An In atom (bonded to 6 O; 3.84 Å from the defect) at an O vacancy with one H 4.0 Å away (charge -1; as H on metal; the missing O was bonded to 2 In and 2 Zn; the metals nearest to the vacant site are In at 1.3 Å, In at 1.7 Å, In at 2.8 Å, Zn at 3.8 Å and Ga at 3.8 Å) in amorphous indium gallium zinc oxide with an atomic ratio of In:Ga:Zn = 3:1:2 was studied in DFT (r2SCAN) (remark: such values missed their lab check, which had only other elements; a learned potential made the glass; metals trap two of the electrons, and in HSE06 such forms are almost never as stable as charge +1), where its quadrupole coupling C_Q of ¹¹⁵In equals -161 MHz and its field-gradient asymmetry η equals 0.23.

An In atom (bonded to 5 O; 2.57 Å from the defect) at interstitial H (charge +1; as a hydroxyl; nearest metals In at 2.5 Å, In at 2.6 Å, In at 2.6 Å, In at 2.8 Å and In at 3.1 Å) in amorphous indium gallium zinc oxide with an atomic ratio of In:Ga:Zn = 10:1:1 was studied in HSE06 on r²SCAN geometries (remark: such values missed their lab check, which had only other elements; a learned potential made the glass; includes a lasting rearrangement of the glass), where its quadrupole coupling C_Q of ¹¹⁵In equals 366 MHz.

Within DFT (r2SCAN), an In atom (bonded to 6 O; 3.50 Å from the defect) at an O vacancy (charge +2; the missing O was bonded to 3 In; nearest metals In at 2.4 Å, In at 2.5 Å, Zn at 2.8 Å, In at 3.2 Å and In at 3.4 Å) in amorphous In-Zn oxide (In:Zn = 2:1) (remark: such values missed their lab check, which had only other elements; a learned potential made the glass) is found to have a quadrupole coupling C_Q of ¹¹⁵In of -283 MHz and a field-gradient asymmetry η of 0.31.

An In atom (bonded to 5 O; 2.45 Å from the defect) at interstitial H (charge +1; as a hydroxyl; nearest metals Zn at 2.3 Å, In at 2.4 Å, In at 2.6 Å, In at 2.7 Å and In at 3.5 Å) in amorphous In-Ga-Zn oxide (In:Ga:Zn = 3:2:1) was studied in DFT (r2SCAN) (remark: such values missed their lab check, which had only other elements; a learned potential made the glass), where its quadrupole coupling C_Q of ¹¹⁵In equals 156 MHz and its field-gradient asymmetry η equals 0.47.

An In atom (neighbours O at 2.14, 2.17, 2.19, 2.23, 2.30 and 2.34 Å; nearest metal In at 3.10 Å; 2.68 Å from the defect) at interstitial H (charge +1; as a hydroxyl; nearest metals In at 2.4 Å, In at 2.4 Å, In at 2.7 Å, Ga at 2.7 Å and Ga at 2.9 Å) in amorphous In-Ga oxide (In:Ga = 2:1) was studied in DFT (r2SCAN) (remark: such values missed their lab check, which had only other elements; a learned potential made the glass), where its quadrupole coupling C_Q of ¹¹⁵In equals 52 MHz and its field-gradient asymmetry η equals 0.50.

Within LAK on r²SCAN geometries, an In atom (bonded to 5 O; 2.64 Å from the defect) at interstitial H (charge +1; as a hydroxyl; nearest metals Zn at 2.4 Å, In at 2.6 Å, Zn at 2.7 Å, In at 2.7 Å and In at 2.8 Å) in amorphous oxide of In and Zn in the atomic ratio 5:1 (remark: such values missed their lab check, which had only other elements; a learned potential made the glass) is found to have a quadrupole coupling C_Q of ¹¹⁵In of -209 MHz.

An In atom (bonded to 5 O; 3.75 Å from the defect) at an O vacancy (charge 0; the missing O was bonded to 1 In and 3 Zn; nearest metals In at 1.5 Å, Zn at 1.9 Å, Zn at 2.2 Å, Zn at 2.9 Å and Zn at 3.3 Å) in amorphous oxide of In and Zn in the atomic ratio 1:1 was studied in LAK on r²SCAN geometries (remark: such values missed their lab check, which had only other elements; a learned potential made the glass), where its quadrupole coupling C_Q of ¹¹⁵In equals -108 MHz.

Within DFT (r2SCAN), an In atom (bonded to 6 O; 3.97 Å from the defect) at an O vacancy holding one H (charge +1; as H on metal; the missing O was bonded to 2 In and 1 Ga; nearest metals In at 2.1 Å, In at 2.3 Å, Ga at 2.7 Å, Zn at 3.0 Å and Ga at 3.2 Å) in amorphous indium gallium zinc oxide with an atomic ratio of In:Ga:Zn = 2:1:3 (remark: such values missed their lab check, which had only other elements; a learned potential made the glass; includes a lasting rearrangement of the glass) is found to have a quadrupole coupling C_Q of ¹¹⁵In of 360 MHz and a field-gradient asymmetry η of 0.62.

An In atom (bonded to 4 O; 2.56 Å from the defect) at interstitial H (charge +1; as a hydroxyl; nearest metals Zn at 2.4 Å, Ga at 2.5 Å, In at 2.6 Å, In at 2.8 Å and In at 2.9 Å) in amorphous indium gallium zinc oxide with an atomic ratio of In:Ga:Zn = 4:1:1 was studied in LAK on r²SCAN geometries (remark: such values missed their lab check, which had only other elements; a learned potential made the glass), where its quadrupole coupling C_Q of ¹¹⁵In equals -264 MHz.

Within LAK on r²SCAN geometries, an In atom (bonded to 5 O; 3.07 Å from the defect) at interstitial H (charge -1; as a hydroxyl; nearest metals Ga at 2.3 Å, Zn at 2.4 Å, In at 3.0 Å, Ga at 3.1 Å and In at 3.1 Å) in amorphous indium gallium zinc oxide with an atomic ratio of In:Ga:Zn = 1:1:2 (remark: such values missed their lab check, which had only other elements; a learned potential made the glass; it may ionize in a larger cell; metals trap two of the electrons, and in HSE06 such forms are almost never as stable as charge +1) is found to have a quadrupole coupling C_Q of ¹¹⁵In of -220 MHz.

An In atom (bonded to 6 O; to 5 O without the defect; 3.22 Å from the defect) at interstitial H (charge -1; as H on metal; nearest metals Ga at 1.5 Å, Ga at 2.7 Å, Ga at 2.9 Å, In at 3.2 Å and Ga at 3.3 Å) in amorphous oxide of In and Ga in the atomic ratio 1:5 was studied in LAK on r²SCAN geometries (remark: such values missed their lab check, which had only other elements; a learned potential made the glass; usually not the lowest form at this charge; includes a lasting rearrangement of the glass), where its quadrupole coupling C_Q of ¹¹⁵In equals -297 MHz.

Within LAK on r²SCAN geometries, an In atom (bonded to 6 O; to 5 O without the defect; 3.81 Å from the defect) at an O vacancy holding one H (charge -1; as H on metal; the missing O was bonded to 1 In, 1 Ga and 1 Zn; nearest metals Zn at 1.7 Å, In at 1.9 Å, Ga at 2.3 Å, Ga at 2.6 Å and Ga at 3.1 Å) in amorphous InGaZnO$_4$ (remark: such values missed their lab check, which had only other elements; a learned potential made the glass; it may ionize in a larger cell; metals trap two of the electrons, and in HSE06 such forms are almost never as stable as charge +1) is found to have a quadrupole coupling C_Q of ¹¹⁵In of 204 MHz.

An In atom (bonded to 5 O; 3.28 Å from the defect) at an O vacancy (charge +2; the missing O was bonded to 5 Zn; nearest metals Zn at 2.0 Å, Zn at 2.1 Å, Zn at 2.1 Å, Zn at 2.5 Å and Zn at 2.5 Å) in amorphous oxide of In and Zn in the atomic ratio 1:2 was studied in DFT (r2SCAN) (remark: such values missed their lab check, which had only other elements; a learned potential made the glass; includes a lasting rearrangement of the glass), where its quadrupole coupling C_Q of ¹¹⁵In equals -175 MHz and its field-gradient asymmetry η equals 0.28.

An In atom (bonded to 5 O; 3.42 Å from the defect) at interstitial H (charge +1; as a hydroxyl; nearest metals In at 2.7 Å, In at 2.7 Å, In at 2.8 Å, In at 2.9 Å and In at 3.0 Å) in amorphous oxide of In and Ga in the atomic ratio 3:1 was studied in LAK on r²SCAN geometries (remark: such values missed their lab check, which had only other elements; a learned potential made the glass; includes a lasting rearrangement of the glass; the sign means little, as η is near 1), where its quadrupole coupling C_Q of ¹¹⁵In equals 141 MHz.

Within HSE06 on r²SCAN geometries, an In atom (bonded to 6 O; 3.63 Å from the defect) at interstitial H (charge +1; as a hydroxyl; nearest metals In at 2.4 Å, In at 2.4 Å, In at 2.5 Å, In at 2.7 Å and In at 3.5 Å) in amorphous In$_2$O$_3$ (remark: such values missed their lab check, which had only other elements; a learned potential made the glass; the structure isn't a minimum in HSE06) is found to have a quadrupole coupling C_Q of ¹¹⁵In of 316 MHz.

Within HSE06 on r²SCAN geometries, an In atom (bonded to 6 O; 2.87 Å from the defect) at interstitial H (charge +1; as a hydroxyl; nearest metals Ga at 2.3 Å, Ga at 2.4 Å, Ga at 2.7 Å, Ga at 2.8 Å and In at 2.9 Å) in amorphous In-Ga oxide (In:Ga = 1:1) (remark: such values missed their lab check, which had only other elements; a learned potential made the glass) is found to have a quadrupole coupling C_Q of ¹¹⁵In of 161 MHz.

An In atom (bonded to 5 O and 1 H; to 6 O without the defect; 2.06 Å from the defect) at interstitial H (charge -1; as H on metal; nearest metals In at 1.8 Å, In at 2.1 Å, Ga at 2.7 Å, Ga at 2.8 Å and In at 3.2 Å) in amorphous indium gallium zinc oxide with an atomic ratio of In:Ga:Zn = 2:3:1 was studied in HSE06 on r²SCAN geometries (remark: such values missed their lab check, which had only other elements; a learned potential made the glass; the structure isn't a minimum in HSE06; usually not the lowest form at this charge; includes a lasting rearrangement of the glass), where its quadrupole coupling C_Q of ¹¹⁵In equals 200 MHz.

Within DFT (r2SCAN), an In atom (bonded to 6 O; 2.87 Å from the defect) at interstitial H (charge +1; as a hydroxyl; nearest metals Zn at 2.4 Å, Zn at 2.4 Å, In at 2.6 Å, Ga at 2.7 Å and In at 2.9 Å) in amorphous In-Ga-Zn oxide (In:Ga:Zn = 5:1:6) (remark: such values missed their lab check, which had only other elements; a learned potential made the glass) is found to have a quadrupole coupling C_Q of ¹¹⁵In of -99 MHz and a field-gradient asymmetry η of 0.88.

Within DFT (r2SCAN), an In atom (bonded to 6 O; 3.96 Å from the defect) at an O vacancy with one H 3.5 Å away (charge -1; as H on metal; the missing O was bonded to 3 In and 1 Zn; the metals nearest to the vacant site are In at 1.9 Å, In at 2.2 Å, In at 2.2 Å, In at 2.4 Å and Zn at 2.9 Å) in amorphous indium gallium zinc oxide with an atomic ratio of In:Ga:Zn = 4:2:3 (remark: such values missed their lab check, which had only other elements; a learned potential made the glass; it may ionize in a larger cell; metals trap two of the electrons, and in HSE06 such forms are almost never as stable as charge +1) is found to have a quadrupole coupling C_Q of ¹¹⁵In of 222 MHz and a field-gradient asymmetry η of 0.76.

Within LAK on r²SCAN geometries, an In atom (with a share of the trapped electrons; neighbours O at 2.08, 2.19, 2.31 and 2.38 Å; nearest metal Ga at 2.71 Å; 3.11 Å from the defect) at an O vacancy holding one H (charge -1; as H on metal; the missing O was bonded to 1 In and 2 Ga; nearest metals Ga at 1.9 Å, In at 2.0 Å, Ga at 2.5 Å, Zn at 2.7 Å and In at 3.1 Å) in amorphous indium gallium zinc oxide with an atomic ratio of In:Ga:Zn = 1:2:1 (remark: such values missed their lab check, which had only other elements; a learned potential made the glass; metals trap two of the electrons, and in HSE06 such forms are almost never as stable as charge +1; includes a lasting rearrangement of the glass) is found to have a quadrupole coupling C_Q of ¹¹⁵In of -328 MHz and a field-gradient asymmetry η of 0.47.

An In atom (bonded to 6 O; 2.98 Å from the defect) at interstitial H (charge +1; as a hydroxyl; nearest metals Ga at 2.3 Å, In at 2.6 Å, In at 2.6 Å, Ga at 2.7 Å and Ga at 2.7 Å) in amorphous oxide of In and Ga in the atomic ratio 1:2 was studied in DFT (r2SCAN) (remark: such values missed their lab check, which had only other elements; a learned potential made the glass), where its quadrupole coupling C_Q of ¹¹⁵In equals -322 MHz and its field-gradient asymmetry η equals 0.50.

An In atom (bonded to 6 O at 2.11 to 2.37 Å) in amorphous In-Ga-Zn oxide (In:Ga:Zn = 1:3:6) (defect-free, quenched sample 6) was studied in r²SCAN with semicore states (remark: such values missed their lab check, which had only other elements; a learned potential made the glass), where its quadrupole coupling C_Q of ¹¹⁵In equals 190 MHz.

Within LAK on r²SCAN geometries, an In atom (bonded to 5 O and 1 H; to 6 O without the defect; 2.21 Å from the defect) at an O vacancy holding one H (charge +1; as H on metal; the missing O was bonded to 1 In, 1 Ga and 2 Zn; nearest metals Zn at 1.9 Å, Zn at 1.9 Å, In at 2.2 Å, Ga at 2.5 Å and Ga at 3.6 Å) in amorphous In-Ga-Zn oxide (In:Ga:Zn = 1:4:1) (remark: such values missed their lab check, which had only other elements; a learned potential made the glass) is found to have a quadrupole coupling C_Q of ¹¹⁵In of 256 MHz.

Within HSE06 on r²SCAN geometries, an In atom (bonded to 6 O; 3.44 Å from the defect) at an O vacancy with one H 3.7 Å away (charge -1; as H on metal; the missing O was bonded to 1 In, 1 Ga and 1 Zn; the metals nearest to the vacant site are In at 2.2 Å, In at 2.6 Å, Ga at 3.3 Å, Zn at 3.6 Å and Ga at 3.8 Å) in amorphous indium gallium zinc oxide with an atomic ratio of In:Ga:Zn = 2:1:1 (remark: such values missed their lab check, which had only other elements; a learned potential made the glass; it may ionize in a larger cell; metals trap two of the electrons, and in HSE06 such forms are almost never as stable as charge +1; includes a lasting rearrangement of the glass) is found to have a quadrupole coupling C_Q of ¹¹⁵In of -144 MHz.

Within DFT (r2SCAN), an In atom (bonded to 4 O; 3.58 Å from the defect) at an O vacancy with one H 2.2 Å away (charge -1; as H on metal; the missing O was bonded to 2 In and 1 Zn; the metals nearest to the vacant site are Zn at 1.7 Å, In at 2.0 Å, In at 2.4 Å, Zn at 2.9 Å and Ga at 3.5 Å) in amorphous indium gallium zinc oxide with an atomic ratio of In:Ga:Zn = 2:1:2 (remark: such values missed their lab check, which had only other elements; a learned potential made the glass; metals trap two of the electrons, and in HSE06 such forms are almost never as stable as charge +1) is found to have a quadrupole coupling C_Q of ¹¹⁵In of 320 MHz and a field-gradient asymmetry η of 0.48.

Within LAK on r²SCAN geometries, an In atom (bonded to 6 O; to 7 O without the defect; 2.59 Å from the defect) at interstitial H (charge -1; as a hydroxyl; nearest metals In at 2.5 Å, In at 2.6 Å, In at 2.6 Å, Ga at 2.7 Å and Zn at 3.0 Å) in amorphous indium gallium zinc oxide with an atomic ratio of In:Ga:Zn = 5:1:3 (remark: such values missed their lab check, which had only other elements; a learned potential made the glass; it may ionize in a larger cell; metals trap two of the electrons, and in HSE06 such forms are almost never as stable as charge +1) is found to have a quadrupole coupling C_Q of ¹¹⁵In of 162 MHz.